Within HISS, interstitial H in amorphous In-Si oxide (In:Si = 5:1) (remark: a learned potential made the glass; the activation energy is too high, to judge by measurements on In-Ga-Zn oxides) is found to have a standard deviation across samples of the long-range diffusion barrier starting from the lowest-energy site, charge +1 of 0.17 eV.

interstitial H in amorphous In-Hf oxide (In:Hf = 5:1) was studied in HSE06 (relaxed in HSE06) (remark: a learned potential made the glass; the activation energy is too high, to judge by measurements on In-Ga-Zn oxides), where its standard deviation across samples of the long-range diffusion barrier starting from the lowest-energy site, charge +1 equals 0.14 eV.

Within DD-PBE0, H_i in a-Ga-Zn-O (Ga:Zn = 1:1) (remark: a learned potential made the glass; the activation energy is too high, to judge by measurements) is found to have a standard deviation across samples of the long-range diffusion barrier starting from the lowest-energy site, charge +1 of 0.12 eV.

Within DD-PBE0, H_i in a-Sn-Zn-O (Sn:Zn = 1:1) (remark: a learned potential made the glass; the activation energy is too high, to judge by measurements on In-Ga-Zn oxides) is found to have a standard deviation across samples of the long-range diffusion barrier starting from the lowest-energy site, charge +1 of 0.12 eV.

H_i in a-In-Zn-O (In:Zn = 5:1) was studied in HISS (remark: a learned potential made the glass; the activation energy is too high, to judge by measurements; some of HISS's saddles weren't converged), where its standard deviation across samples of the long-range diffusion barrier starting from the lowest-energy site, charge +1 equals 0.13 eV.

Within DD-PBE0, H interstitial in 5:1:3 (In:Ga:Zn) amorphous In-Ga-Zn oxide (remark: a learned potential made the glass; the activation energy is too high, to judge by measurements) is found to have a standard deviation across samples of the long-range diffusion barrier starting from the lowest-energy site, charge +1 of 0.18 eV.